Computed values

Compound	Symmetry	System	Theory	Remark	Result
ZnO (zinc oxide)	#186	(0001) I1 intrinsic stacking fault, with 10×10²⁰ free holes per cm³	HSE06 on r²SCAN geometries	not checked against measurements; the cell has little or no gap	fault energy 40.4 mJ/m²
zinc-blende gallium phosphide	#216	substitutional In on the Ga site, neutral	PBEsol (partly with r²SCAN force constants) + T-matrix and Boltzmann transport	the same calculation in r2SCAN missed its lab check	lattice thermal conductivity at 300 K (1e17 defects/cm³) 96.6 W/(m K); lattice thermal conductivity at 300 K (1e18 defects/cm³) 94.0 W/(m K); lattice thermal conductivity at 300 K (1e19 defects/cm³) 78.7 W/(m K); lattice thermal conductivity at 300 K (1e20 defects/cm³) 48.6 W/(m K); lattice thermal conductivity at 300 K (1e21 defects/cm³) 23.3 W/(m K)
pristine W(110) compared to a-SiO₂ with a surface OH density of 4.1 per nm²	-	initial uptake of (cyclopentadienyl)tris(dimethylamido)hafnium after the inhibitor C6H6 (100 Pa; a layer with a one-molecule gap in each cell wherever it stays), precursor at 10 Pa	transition-state theory on rev-vdW-DF2//r²SCAN+rVV10 (no better than guessing on published processes)	this method missed its lab check on sticking probabilities; first steps on ideal surfaces, not a film's selectivity; one patch of a glass that a learned potential made; the limits are for a further step that takes 1 s or no time; the slab has a lower form; this approach missed its lab check on selectivity; uptake on W(110) is rough	lower limit of log10 of the uptake rate on W(110) over that on SiO2 (150 °C) -3.8; upper limit of log10 of the uptake rate on W(110) over that on SiO2 (150 °C) 0.0
gaseous CoCl2(PH3)	-	name: dichloro(phosphine)cobalt	ωB97X-D3(BJ)	-	Hirshfeld charge on the Co atom 0.30 e; Hirshfeld charge on each Cl atom -0.30 e; Hirshfeld charge on the phosphine ligand 0.30 e; Hirshfeld spin population on the Co atom 2.64; Hirshfeld spin population on each Cl atom 0.14; Hirshfeld spin population on the phosphine ligand 0.09
a free-standing (110) film of 4 cation layers cut from rutile (P42/mnm) GeO2	-	bare	r²SCAN+rVV10	the same calculation in HSE06 missed its lab check; the k-mesh can miss a band edge	ionisation energy (from the bulk band edge, mean of both faces) 8.54 eV
hexagonal wurtzite AlN with a cation-site Be fraction of 4.17% and an anion-site O fraction of 4.17%	-	stress-free, one quasi-random Al46Be2N46O2 cell, lowest unconstrained path found for polarization reversal in 48 formula units	HSE06 on r²SCAN+rVV10 geometries	not checked against measurements	switching barrier 88.8 meV per formula unit
amorphous In-Ga-Zn oxide (In:Ga:Zn = 3:1:1)	-	O atom (bonded to 1 In, 1 Ga and 1 Zn; 3.21 Å from the defect) at an O vacancy holding one H (charge -1; as H on metal; the missing O was bonded to 2 In and 2 Zn; nearest metals Zn at 2.0 Å, In at 2.3 Å, In at 2.4 Å, Ga at 2.5 Å and Zn at 2.6 Å)	HSE06 on r²SCAN geometries	such values missed their lab check; a learned potential made the glass; it may ionize in a larger cell; metals trap two of the electrons, and in HSE06 such forms are almost never as stable as charge +1	quadrupole coupling C_Q of ¹⁷O 4.83 MHz
Ru(cyclo[CH2CHCHCHCHCH])(C6H6) adsorbed on Ru/Si-terminated CsCl-type RuSi(110)	-	-	RPBE//rev-vdW-DF2	the same calculation in rev-vdW-DF2 missed its lab check	formation energy (against Ru(s), CH4(g) and H2(g)) 16.78 eV